{"compound": "Ta4WC5", "space_group": "C2/m", "method": "r2SCAN", "unit-cell edge length a [Å]": 10.43, "lattice constant b [Å]": 3.140, "length of lattice vector c [Å]": 7.695, "ρ [g/cm^3]": 14.65, "nearest-neighbor distance averaged over all atoms [Å]": 2.195, "lattice parameter β (conventional cell) [°]": 119.5}
{"compound": "YAuSi", "space_group": "P-6m2", "method": "r2SCAN", "unit-cell edge length a [Å]": 4.218, "length of lattice vector c [Å]": 4.046}
{"compound": "Ca3Pd2", "space_group": "R-3", "method": "r2SCAN", "unit-cell edge length a [Å]": 8.918, "length of lattice vector c [Å]": 16.90, "experiment": "a = 8.939, c = 16.9 Å (hR45)"}
{"compound": "ordered Mg0.5Zn2.5Hf2", "space_group": "P4/mmm", "method": "r2SCAN", "unit-cell edge length a [Å]": 3.257, "length of lattice vector c [Å]": 16.57, "ρ [g/cm^3]": 10.06, "nearest-neighbor distance averaged over all atoms [Å]": 2.828, "shortest interatomic contact [Å]": 2.824}
{"compound": "Ga3B2As5", "space_group": "Imm2", "method": "r2SCAN", "unit-cell edge length a [Å]": 3.728, "lattice constant b [Å]": 18.65, "length of lattice vector c [Å]": 5.394}
{"compound": "La5PdCu2", "space_group": "Fmmm", "method": "r2SCAN", "unit-cell edge length a [Å]": 10.40, "lattice constant b [Å]": 10.40, "length of lattice vector c [Å]": 16.32}
{"compound": "Hf4C2AsS", "space_group": "P-6m2", "system": "Sb substituting for As, 1 in 4", "method": "r2SCAN", "unit-cell edge length a [Å]": 3.402, "length of lattice vector c [Å]": 12.39, "avg. dopant–NN distance (6 neighbors) [Å]": 2.829, "lattice volume change on a per-atom basis [%]": 1.245}
{"compound": "GdOs2Si2", "space_group": "I4/mmm", "system": "Fe substitutional on Os (Fe(Os)), 1 in 10", "method": "PBEsol", "unit-cell edge length a [Å]": 4.110, "length of lattice vector c [Å]": 9.698, "avg. dopant–NN distance (4 neighbors) [Å]": 2.305, "lattice volume change on a per-atom basis [%]": -1.037}
{"compound": "3R β-CuCNS", "system": "Sn substitutional on Cu (Sn(Cu)), 1 in 8", "method": "r2SCAN", "unit-cell edge length a [Å]": 3.852, "length of lattice vector c [Å]": 16.76, "average nearest-neighbor distance at the doped site [Å]": 2.158, "lattice volume change on a per-atom basis [%]": 5.833}
{"compound": "body-centered cubic Mo", "system": "substitutional Ce atom (Ce(Mo)), 1 in 32", "method": "r2SCAN", "unit-cell edge length a [Å]": 3.163, "avg. dopant–NN distance (8 neighbors) [Å]": 2.756, "lattice volume change on a per-atom basis [%]": 1.173}
{"compound": "Sc2Rh4Cu2B", "space_group": "I4/mmm", "system": "Al substitutional on B (Al(B)), 1 in 4", "method": "r2SCAN", "unit-cell edge length a [Å]": 5.783, "length of lattice vector c [Å]": 7.536, "avg. dopant–NN distance (6 neighbors) [Å]": 2.284, "lattice volume change on a per-atom basis [%]": 3.009}
{"compound": "Li11PbNb4O16", "space_group": "P2", "method": "r2SCAN", "unit-cell edge length a [Å]": 6.202, "lattice constant b [Å]": 6.234, "length of lattice vector c [Å]": 8.481}
{"compound": "TiNb2V2B6", "space_group": "Cmmm", "system": "Zr substitutional on Nb (Zr(Nb)), 1 in 8", "method": "r2SCAN", "unit-cell edge length a [Å]": 3.061, "lattice constant b [Å]": 22.20, "length of lattice vector c [Å]": 3.194, "avg. dopant–NN distance (7 neighbors) [Å]": 2.420, "lattice volume change on a per-atom basis [%]": 0.879}
{"compound": "Pd5ZnP", "space_group": "P4/mmm", "system": "S substitutional on P (S(P)), 1 in 4", "method": "r2SCAN", "unit-cell edge length a [Å]": 3.896, "length of lattice vector c [Å]": 6.807, "avg. dopant–NN distance (8 neighbors) [Å]": 2.429, "lattice volume change on a per-atom basis [%]": 0.258}
{"compound": "NbMoNi14", "space_group": "P4/mmm", "system": "Co substituting for Ni (site 2 of 5), 1 in 28", "method": "PBEsol", "unit-cell edge length a [Å]": 5.019, "length of lattice vector c [Å]": 7.001, "avg. dopant–NN distance (12 neighbors) [Å]": 2.468, "lattice volume change on a per-atom basis [%]": 0.073}
{"compound": "In6GaP3As4", "space_group": "R3m", "method": "r2SCAN", "unit-cell edge length a [Å]": 4.215, "length of lattice vector c [Å]": 72.30}
{"compound": "PdAgZn2", "space_group": "P4/mmm", "system": "Au substitutional on Pd (Au(Pd)), 1 in 8", "method": "PBEsol", "unit-cell edge length a [Å]": 2.886, "length of lattice vector c [Å]": 7.004, "avg. dopant–NN distance (12 neighbors) [Å]": 2.738, "lattice volume change on a per-atom basis [%]": 0.941}
{"compound": "Cu2CdSnS2Se2", "space_group": "Fmm2", "system": "Bi substituting for Sn, 1 in 4", "method": "r2SCAN", "unit-cell edge length a [Å]": 8.123, "lattice constant b [Å]": 8.090, "length of lattice vector c [Å]": 11.28, "avg. dopant–NN distance (4 neighbors) [Å]": 2.705, "lattice volume change on a per-atom basis [%]": 1.519}
{"compound": "LiSc2NbN4", "space_group": "Fmm2", "system": "O substituting for N (next to 1 Li, 1 Nb and 4 Sc), 1 in 16", "method": "r2SCAN", "unit-cell edge length a [Å]": 6.195, "lattice constant b [Å]": 9.035, "length of lattice vector c [Å]": 6.205, "avg. dopant–NN distance (6 neighbors) [Å]": 2.263, "lattice volume change on a per-atom basis [%]": -0.688}
{"compound": "IrNiGe2", "space_group": "Pmc21", "method": "r2SCAN", "unit-cell edge length a [Å]": 3.527, "lattice constant b [Å]": 6.022, "length of lattice vector c [Å]": 5.453, "ρ [g/cm^3]": 11.36, "nearest-neighbor distance averaged over all atoms [Å]": 2.390, "shortest interatomic contact [Å]": 2.359}
{"compound": "Au4InBiSb2", "space_group": "I4/mmm", "method": "r2SCAN", "unit-cell edge length a [Å]": 5.747, "length of lattice vector c [Å]": 11.46}
{"compound": "skippenite (Bi2Se2Te)", "space_group": "R-3m", "system": "Re substitutional on Bi (Re(Bi)), 1 in 14", "method": "r²SCAN+rVV10", "unit-cell edge length a [Å]": 4.214, "length of lattice vector c [Å]": 29.48, "avg. dopant–NN distance (6 neighbors) [Å]": 2.667, "lattice volume change on a per-atom basis [%]": -2.144}
{"compound": "Ba3Ag4Sn2", "space_group": "C2/m", "method": "r2SCAN", "unit-cell edge length a [Å]": 12.60, "lattice constant b [Å]": 4.877, "length of lattice vector c [Å]": 9.575, "ρ [g/cm^3]": 6.202, "nearest-neighbor distance averaged over all atoms [Å]": 3.043, "lattice parameter β (conventional cell) [°]": 100.4}
{"compound": "Pb6SnSe4Te3", "space_group": "Cm", "system": "Al substitutional on Pb (Al(Pb)) (site 3 of 6), 1 in 18", "method": "PBEsol", "unit-cell edge length a [Å]": 7.576, "lattice constant b [Å]": 4.391, "length of lattice vector c [Å]": 25.11, "avg. dopant–NN distance (6 neighbors) [Å]": 2.780, "lattice volume change on a per-atom basis [%]": -1.507}
{"compound": "tetragonal Fe2B", "space_group": "I4/mcm", "system": "Ga substitutional on Fe (Ga(Fe)), 1 in 16", "method": "r2SCAN", "unit-cell edge length a [Å]": 5.114, "length of lattice vector c [Å]": 4.228, "avg. dopant–NN distance (15 neighbors) [Å]": 2.540, "lattice volume change on a per-atom basis [%]": 0.763}
{"compound": "Ca2MgCu2", "space_group": "P-3m1", "system": "Pb substitutional on Mg (Pb(Mg)), 1 in 6", "method": "r2SCAN", "unit-cell edge length a [Å]": 4.406, "avg. dopant–NN distance (6 neighbors) [Å]": 2.694, "lattice volume change on a per-atom basis [%]": 0.493}
{"compound": "PtAg3", "space_group": "Pm-3m", "system": "Al substitutional on Pt (Al(Pt)), 1 in 8", "method": "r2SCAN", "unit-cell edge length a [Å]": 4.049, "avg. dopant–NN distance (12 neighbors) [Å]": 2.855, "lattice volume change on a per-atom basis [%]": -0.171}
{"compound": "CeScSb", "space_group": "I4/mmm", "method": "PBEsol", "unit-cell edge length a [Å]": 4.403, "length of lattice vector c [Å]": 16.25}
{"compound": "RbMnI3", "space_group": "P-1", "system": "Br substitutional on I (Br(I)) (4-fold site), 1 in 18", "method": "r2SCAN", "unit-cell edge length a [Å]": 7.541, "lattice constant b [Å]": 7.833, "length of lattice vector c [Å]": 8.717, "average nearest-neighbor distance at the doped site [Å]": 2.475, "lattice volume change on a per-atom basis [%]": -0.853}
{"compound": "Sn6Si5C", "space_group": "Cm", "system": "Co substituting for Si (site 5 of 5), 1 in 15", "method": "r2SCAN", "unit-cell edge length a [Å]": 15.25, "lattice constant b [Å]": 3.987, "length of lattice vector c [Å]": 10.06, "avg. dopant–NN distance (4 neighbors) [Å]": 2.369, "lattice volume change on a per-atom basis [%]": -1.729}
{"compound": "Ag6ZnSn2", "space_group": "Immm", "method": "r2SCAN", "unit-cell edge length a [Å]": 3.088, "lattice constant b [Å]": 8.033, "length of lattice vector c [Å]": 14.05, "ρ [g/cm^3]": 9.055, "nearest-neighbor distance averaged over all atoms [Å]": 2.756, "shortest interatomic contact [Å]": 2.729}
{"compound": "zinc-blende InP", "space_group": "F-43m", "system": "Na substitutional on In (Na(In)), 1 in 16", "method": "r2SCAN", "unit-cell edge length a [Å]": 5.923, "avg. dopant–NN distance (4 neighbors) [Å]": 2.703, "lattice volume change on a per-atom basis [%]": 0.935}